First-principles data

According to rev-vdW-DF2, a 2D form of bulk Janus 2H-MoSSe (N = 4 layers) (remark: doubtful) has an electron work function of 6.09 eV.
At the MS-PBEl level, the (100) surface of BaIr2As2 (barium iridium arsenide) (space group I4/mmm) (4.0-Å-thick slab) shows an electron work function of 4.30 eV.
At the DFT (PBEsol) level, the (010) surface of tungsten diarsenide (WAs2) (space group C2/m) (4.9-Å-thick slab) shows an electron work function of 4.81 eV.
At the r2SCAN+rVV10 level, the (110) surface of SrNiAl2 (space group Cmcm) (7.7 Å film) shows an electron work function of 2.93 eV.
At the PBEsol+SOC level, the (010) surface of PrIrGe (praseodymium iridium germanide) (space group Pnma) (4.4-Å-thick slab) shows an electron work function of 3.40 eV.
At the HISS level, the (110) surface of Nb-Mo compound NbMo (space group Fd-3m) (9.0-Å-thick slab) shows an electron work function of 4.57 eV.
According to optPBE-vdW, the (110) surface of Ir-Co-Cu-Al compound IrCoCuAl (space group F-43m) (4.1-Å-thick slab) has an electron work function of 4.80 eV.
At the HSEsol level, the (10-10) surface of Ta-Fe-Ga compound Ta2Fe3Ga (space group P63/mmc) (12.5-Å-thick slab) shows an electron work function of 4.39 eV.
According to HISS, the (110) surface of Ta-Nb-Mo-Mn compound TaNbMoMn (space group P4mm) (6.6-Å-thick slab) (remark: doubtful: the cells may be in different spin or electronic states, so their differences needn't come from the stated change) has an electron work function of 4.77 eV.
At the WC level, the (010) surface of Fe-Co-Ni compound Fe2CoNi3 (space group Cmmm) (15.7-Å-thick slab) shows an electron work function of 4.34 eV.
At the DFT (PBEsol) level, the (110) surface of Ir-Co-Al compound Ir5CoAl4 (space group P4/mmm) (4.2-Å-thick slab) shows an electron work function of 5.05 eV.
At the HSE06 hybrid DFT level, the (100) surface of Pt4Pd3Sb (platinum palladium antimonide) (space group I4/mmm) (9.9-Å-thick slab) shows an electron work function of 5.11 eV.
At the rMS-RPBEl level, the (010) surface of V3Cu (space group Cmmm) (9.7 Å film) shows an electron work function of 4.30 eV.
According to rVV10, a 2D form of Hf3Te2 (hafnium telluride) (space group I4/mmm) (number of layers: 1) has an electron work function of 4.17 eV.
According to LAK, bismuth at the tellurium position (Bi_Te) (site 1 of 4) in a sheet of Sb2STe2 (1 in every 8 substituted) (remark: doubtful) has an electron work function of 5.03 eV.
According to DFT (PBEsol), a (0001)-oriented film of Mn-Co compound Mn3Co (t ≈ 8 Å, outermost Co atoms replaced with Ni) has an electron work function of 5.20 eV.
At the DFT-LDA level, the (001) surface of titanium aluminide (TiAl) (space group I41/amd) (13.1-Å-thick slab) shows an electron work function of 4.29 eV.
According to DFT (PBEsol), the (110) surface of WNi2 (space group Immm) (4.2 Å film) has an electron work function of 4.97 eV.
According to DFT (PBEsol), the (110) surface of Ir-Rh-Pt compound IrRh2Pt (space group P4/mmm) (5.7-Å-thick slab) has an electron work function of 5.37 eV.
According to r2SCAN+rVV10, the (100) surface of Ca-Pt-Ga compound CaPt2Ga2 (space group I4/mmm) (6.1-Å-thick slab) has an electron work function of 3.94 eV.
According to HSE06 hybrid DFT, the (100) surface of Sr2Pd4As3 (strontium palladium arsenide) (space group I-4m2) (6.4-Å-thick slab) has an electron work function of 3.89 eV.
According to r2SCAN meta-GGA, the (110) surface of Mg-Ir compound MgIr4 (space group I4/m) (12.9-Å-thick slab) has an electron work function of 5.11 eV.
At the vdW-DF-C09 level, a (110)-oriented film of ruthenium diboride (RuB2) (t ≈ 7 Å, outermost B atoms replaced with Al) shows an electron work function of 3.72 eV.
At the DFT (PBEsol) level, the (110) surface of Mg-Ag-Cu compound MgAg2Cu (space group Fm-3m) (4.4-Å-thick slab) (remark: doubtful: the k-mesh, or the interpolation on it, may be too coarse) shows an electron work function of 4.19 eV.